Task: estimate the EAM (force field) result for CoNi2Cu(110) surface (space group Pmm2) (4.0 Å film).
Answer: surface energy 1.75 J/m²